Computed values

At the optB88-vdW//rev-vdW-DF2 level, the reaction cyclo[CH2CH2CH2CH2CH2]* → cyclo[CH2CH2CH2CH2CH]* + H* on Si-terminated C49-TiSi2(021) (axes a < c < b) (remark: the same calculation in rev-vdW-DF2 missed its lab check) shows an E$_{a}$ from the adsorbed reactant of 1.43 eV and an E$_{a}$,app (from the gas-phase reactant) of 0.95 eV. At the GGA-PBEsol level, the band of the scissor of SiH2 bonded to two Ge (one mode per cell) at the reacting site after the step SiH2(g) → SiH2* (at the two atoms of one dimer (bare Ge and bare Ge)) on clean Si(001)-(2×1) surface (2.4 nm² supercell) (remark: not checked against measurements; the product may have lower forms) shows an IR intensity per cell with the field normal to the surface of 56 km/mol. At the r2SCAN+rVV10 level, the reaction Hf(NEtMe)4 → C12H31HfN4* + H* (by C-H scission; Hf(NEtMe)4 = tetrakis(ethylmethylamido)hafnium) on pristine Pt(111) (1.07 nm² surface unit cell) (remark: crowded by its periodic images; its electronic state is in doubt) shows a Bader charge of the reacting C atom at the transition state of 0.61 e and a Bader charge of the reacting H atom at the transition state of 0.00 e. According to binary-encounter-Bethe (BEB) theory on Hartree-Fock orbitals with an ωB97M-V threshold, gaseous AgCl(C2H4) (name: chloro(ethylene)silver) (remark: not checked against measurements; Hartree-Fock's electronic state may differ from DFT's) has a peak electron-impact total ionization cross section (TICS) of 13.4 Å² and an electron energy at the ionization cross section maximum of 74 eV. According to r2SCAN (VASP), interstitial copper at an intrinsic stacking fault on the (111) plane of germanium (Ge) [Fd-3m, No. 227] (charge q = +1, vs. its ground-state bulk site) (remark: not checked against measurements) has a relative energy of the site adjacent to 6 germanium atoms at a distance of 0.0 Å from the middle of the fault of -0.149 eV, a lowest of 2 different relative site energies adjacent to 6 germanium atoms at a distance of 1.6 Å from the middle of the fault of -0.056 eV, a higher of 2 distinct segregation energies at 1.6 Å from the fault centre with 6 germanium neighbours of 0.165 eV, a relative energy of the site adjacent to 6 germanium atoms at a distance of 3.3 Å from the middle of the fault of -0.062 eV, a relative energy of the site adjacent to 4 germanium atoms at a distance of 4.5 Å from the middle of the fault of 0.036 eV and a relative energy of the site adjacent to 6 germanium atoms at a distance of 4.9 Å from the middle of the fault of -0.025 eV. At the r2SCAN ΔSCF on r2SCAN+rVV10 geometries level, a C atom (bonded to O and Ru; one of 3 alike) of gaseous tricarbonyl(1,3-cyclohexadiene)ruthenium (Ru(chd)(CO)3) (molecule in isolation) (remark: its lab check passed, but lacked some of these elements) shows a C 1s binding energy (referenced to the vacuum level, calibrated to one measured line) of 293.03 eV, a XPS chemical shift of C 1s vs. C bonded to 4 H in CH$_{4}$(g) of 2.19 eV, an initial-state component of the C 1s binding energy shift with respect to C coordinated by 4 H atoms in gaseous CH$_{4}$ of 3.75 eV and a final-state term of ΔBE(C 1s) vs. gas-phase CH$_{4}$ (reference C bonded to 4 H) of -1.56 eV. At the r2SCAN-D4//ωB97X-D3(BJ) level, gaseous Co(SiCl3)⁺ (quartet, rearranged, cation of: (trichlorosilyl)cobalt) (remark: the doublet is spin-contaminated, so the true gap may differ much; a ground state's spin is unsure) shows an E$_{el}$(doublet) − E$_{el}$(quartet) of 0.08 eV. At the scalar-relativistic PBE0 level, an isolated pair of neutral Te and Ta atoms (lowest electronic state found, classical scattering by the repulsive part of the potential, by centre-of-mass energy) (remark: not checked against measurements) shows an elastic momentum-transfer cross section Q$_{m}$ at 100 eV of 5.74 Å², an elastic momentum-transfer cross section Q$_{m}$ at 300 eV of 3.68 Å², an elastic momentum-transfer cross section Q$_{m}$ at 1000 eV of 2.09 Å² and an elastic momentum-transfer cross section Q$_{m}$ at 3000 eV of 1.18 Å². According to r2SCAN+rVV10//rev-vdW-DF2, the reaction O2* → 2 O* on Cu(111) (remark: not checked against measurements) has a reaction energy for separately adsorbed reactants and products of -2.81 eV. According to rev-vdW-DF2, CO(ads) on Co(0001) (0.85 nm² surface supercell) (remark: not checked against measurements; a forced packing, past saturation) has a ΔE$_{ads}$ per adsorbate (mean, 15.3 nm^-2, negative = exothermic) of -1.36 eV. According to rev-vdW-DF2, the reaction Rh(EtCp)(chd)* → Rh(cyclo[C(CHCH3)CHCHCHCH])(chd)* + H* on Rh(111) precovered with 10.2 H per nm² (1.57 nm² cell, chd: 1,3-cyclohexadiene) (remark: this method missed its lab check on clean surfaces' barriers; any barrier to entering the layer is left out) has an E$_{a}$,app (from the gas-phase reactant) of -0.93 eV. According to optB88-vdW//r2SCAN+rVV10, the reaction WCl5 → WCl4* + Cl* on amorphous Al$_{2}$O$_{3}$ with 7.2 OH/nm² (1.11 nm² surface unit cell) (remark: r2SCAN+rVV10 missed its lab check on barriers; a higher saddle may lie on the way; an unconfirmed saddle; one patch of a glass that a learned potential made; other bonds change too; the slab has a lower form) has a transition-state energy referenced to the reactants at infinite separation of -1.64 eV.